- rhombohedral Ba3Te2O9 (R-3m): DFT (r2SCAN) G_VRH 58.66 GPa, Young's modulus E in the Hill approximation 147.6 GPa, c11 207.9 GPa, c12 63.01 GPa, c13 56.08 GPa
- K2CdSi (Cmcm): DFT (r2SCAN) G_VRH 10.23 GPa, Young's modulus E in the Hill approximation 25.89 GPa, νH 0.265, vL (polycrystal) 3.417 km/s, transverse acoustic velocity vT in polycrystalline form 1.933 km/s
- hexagonal Ti3Cu4SiGe (P-62m): PET-OMAD-S (machine-learned potential) G_VRH 71.14 GPa, Young's modulus E in the Hill approximation 183.2 GPa, highest Gamma-point phonon wavenumber of the calculated cell 375.7 cm⁻¹, total energy with respect to the P-6-ordered phase 0.598 meV atom⁻¹, νH 0.288, vL (polycrystal) 5.925 km/s
- Cs2K2ZnBi2 (R-3m): N12 G_VRH 4.98 GPa, Young's modulus E in the Hill approximation 12.64 GPa, c11 16.12 GPa, c12 6.04 GPa, c13 2.71 GPa
- triclinic CsRbLi2GeO4 (P-1): MACE-MPA-0+D3(BJ) (machine-learned potential) G_VRH 23.81 GPa, Young's modulus E in the Hill approximation 60.37 GPa, νH 0.268, vL (polycrystal) 4.179 km/s, transverse acoustic velocity vT in polycrystalline form 2.353 km/s, elastic Debye temperature θD 310.4 K
- tetragonal Cs2CdF4 (I4/mmm): HSEsol G_VRH 15.40 GPa, Young's modulus E in the Hill approximation 40.87 GPa, c11 74.50 GPa, c12 21.81 GPa, c13 24.33 GPa, c33 64.47 GPa
- tetragonal MoCo2Pt (I4/mmm): EAM (force field) (remark: doubtful) G_VRH 36.89 GPa, Young's modulus E in the Hill approximation 103.6 GPa, νH 0.404, vL (polycrystal) 4.210 km/s, transverse acoustic velocity vT in polycrystalline form 1.687 km/s, elastic Debye temperature θD 241.4 K
- hexagonal Zr4LiC2Bi (P-6m2): MACE-MPA-0 (machine-learned potential) G_VRH 37.67 GPa, Young's modulus E in the Hill approximation 95.23 GPa, c11 189.7 GPa, c12 81.23 GPa, c13 43.42 GPa, c33 49.95 GPa
- orthorhombic HfTi2GeO8 (Cmmm): DFT (r2SCAN) G_VRH 122.2 GPa, Young's modulus E in the Hill approximation 312.6 GPa, νH 0.279, vL (polycrystal) 8.038 km/s, transverse acoustic velocity vT in polycrystalline form 4.452 km/s
- cubic ZrCo5 (F-43m): EAM (force field) G_VRH 64.21 GPa, Young's modulus E in the Hill approximation 172.3 GPa, c11 245.2 GPa, c12 149.3 GPa, c44 78.04 GPa, νH 0.342
- tetragonal NbCo8 (I4/mmm): SevenNet-0 (machine-learned potential) G_VRH 61.57 GPa, Young's modulus E in the Hill approximation 165.2 GPa, c11 280.2 GPa, c12 88.50 GPa, c13 152.1 GPa, c33 220.0 GPa
- cubic Cu3ZnTe4 (P-43m): SevenNet-l3i5 (machine-learned potential) G_VRH 4.86 GPa, Young's modulus E in the Hill approximation 13.99 GPa, c11 42.92 GPa, c12 37.31 GPa, c44 7.01 GPa, νH 0.441
- orthorhombic ordered AlP0.25As0.75 (Amm2), at the lattice parameters of Ga4PAs3: GFN1-xTB (tight binding) G_VRH 26.51 GPa, Young's modulus E in the Hill approximation 65.30 GPa, νH 0.231, vL (polycrystal) 4.871 km/s, transverse acoustic velocity vT in polycrystalline form 2.880 km/s, elastic Debye temperature θD 331.1 K
- rhombohedral Ba2SBr2 (R-3m), at the lattice parameters of Pb2SBr2: BEEF-vdW G_VRH 10.63 GPa, Young's modulus E in the Hill approximation 28.81 GPa, c11 54.26 GPa, c12 25.43 GPa, c13 24.71 GPa
- tetragonal Fe2PtAlC (P4/mmm): DFT (r2SCAN) (remark: doubtful) G_VRH 48.54 GPa, Young's modulus E in the Hill approximation 133.9 GPa, c11 259.2 GPa, c12 197.9 GPa, c13 101.6 GPa, c33 351.0 GPa
- orthorhombic NaTlAu2I4 (I222): PET-OMAD-S (machine-learned potential) (remark: doubtful: it relaxed to a cell whose proportions differ from the given one's by over 8%) G_VRH 5.03 GPa, Young's modulus E in the Hill approximation 13.41 GPa, νH 0.333, vL (polycrystal) 1.737 km/s, transverse acoustic velocity vT in polycrystalline form 0.870 km/s, elastic Debye temperature θD 88.61 K
- monoclinic Cu2HgSiSTe3 (Cm): SevenNet-0 (machine-learned potential) G_VRH 12.05 GPa, Young's modulus E in the Hill approximation 32.93 GPa, νH 0.366, vL (polycrystal) 3.071 km/s, transverse acoustic velocity vT in polycrystalline form 1.412 km/s, elastic Debye temperature θD 159.0 K
- Hf2InN (P63/mmc): SevenNet-0 (machine-learned potential) G_VRH 43.75 GPa, Young's modulus E in the Hill approximation 119.6 GPa, c11 216.0 GPa, c12 105.9 GPa, c13 125.7 GPa, c33 198.9 GPa
- Co3Al2 (P4/mmm): MACE-MPA-0 (machine-learned potential) G_VRH 102.5 GPa, Young's modulus E in the Hill approximation 260.5 GPa, c11 276.9 GPa, c12 147.1 GPa, c13 147.9 GPa, c33 266.6 GPa
- hexagonal Pd2Cd (P63/mmc): PET-MAD-S 1.6 (machine-learned potential) G_VRH 25.66 GPa, Young's modulus E in the Hill approximation 72.33 GPa, c11 192.9 GPa, c12 133.7 GPa, c13 70.67 GPa, c33 260.2 GPa
- triclinic Ca10N4SeS3 (P1): DFT (r2SCAN) G_VRH 33.58 GPa, Young's modulus E in the Hill approximation 85.64 GPa, νH 0.275, vL (polycrystal) 6.236 km/s, transverse acoustic velocity vT in polycrystalline form 3.473 km/s
- monoclinic Hf3Si3N8 (C2): PET-OMAD-S+D3(BJ) (machine-learned potential) G_VRH 77.65 GPa, Young's modulus E in the Hill approximation 203.8 GPa, νH 0.312, vL (polycrystal) 6.085 km/s, transverse acoustic velocity vT in polycrystalline form 3.180 km/s, elastic Debye temperature θD 472.0 K
- tetragonal ordered Mg0.5Cd0.5S (P-4m2): MACE-MPA-0 (machine-learned potential) G_VRH 16.37 GPa, Young's modulus E in the Hill approximation 44.54 GPa, c11 81.76 GPa, c12 29.79 GPa, c13 47.73 GPa, c33 65.22 GPa
- Cd2Sn2AsSb3 (C2): PET-MAD-S 1.6 (machine-learned potential) G_VRH 19.24 GPa, Young's modulus E in the Hill approximation 50.41 GPa, νH 0.310, vL (polycrystal) 3.518 km/s, transverse acoustic velocity vT in polycrystalline form 1.845 km/s, elastic Debye temperature θD 191.2 K
- BeCd3S4 (P-43m): DFT (r2SCAN) G_VRH 24.24 GPa, Young's modulus E in the Hill approximation 65.07 GPa, c11 89.13 GPa, c12 58.52 GPa, c44 32.99 GPa
- orthorhombic Ta4IrCd3 (Pmmm): SevenNet-0 (machine-learned potential) (remark: doubtful: it relaxed to a cell whose proportions differ from the given one's by over 8%) G_VRH 37.07 GPa, Young's modulus E in the Hill approximation 104.4 GPa, νH 0.408, vL (polycrystal) 4.095 km/s, transverse acoustic velocity vT in polycrystalline form 1.610 km/s, elastic Debye temperature θD 206.6 K
- ZrMo3 (Fm-3m), on the lattice of TiMo3: PET-OMat-S (machine-learned potential) G_VRH 80.68 GPa, Young's modulus E in the Hill approximation 220.6 GPa, c11 421.8 GPa, c12 203.5 GPa, c44 65.78 GPa, νH 0.367
- Cu3AsS3Se (Amm2): PET-OMat-S (machine-learned potential) G_VRH 27.66 GPa, Young's modulus E in the Hill approximation 73.37 GPa, highest Gamma-point phonon wavenumber of the calculated cell 307.9 cm⁻¹, total energy with respect to the Cm-ordered phase 1.032 meV atom⁻¹, νH 0.326, vL (polycrystal) 4.775 km/s
- tetragonal HfCoC2 (P4/nmm): MACE-MPA-0 (machine-learned potential) G_VRH 66.63 GPa, Young's modulus E in the Hill approximation 183.6 GPa, c11 386.6 GPa, c12 197.4 GPa, c13 150.7 GPa, c33 481.4 GPa
- Ca2CrAs3 (P-1): MACE-MPA-0 (machine-learned potential) G_VRH 14.29 GPa, Young's modulus E in the Hill approximation 37.63 GPa, νH 0.317, vL (polycrystal) 3.534 km/s, transverse acoustic velocity vT in polycrystalline form 1.829 km/s, elastic Debye temperature θD 213.9 K
- Ti3ZrBi2P2 (P-6m2), P3m1 order with 23% unlike pairs: DFT-PBEsol G_VRH 62.01 GPa, Young's modulus E in the Hill approximation 157.6 GPa, highest Gamma-point phonon wavenumber of the calculated cell 411.0 cm⁻¹, νH 0.270, vL (polycrystal) 5.026 km/s, transverse acoustic velocity vT in polycrystalline form 2.819 km/s
- orthorhombic titanium orthosilicate (TiSiO4) (Cmmm): rigid-ion Morse (force field) G_VRH 128.8 GPa, Young's modulus E in the Hill approximation 332.9 GPa, νH 0.293, vL (polycrystal) 10.31 km/s, transverse acoustic velocity vT in polycrystalline form 5.581 km/s, elastic Debye temperature θD 879.6 K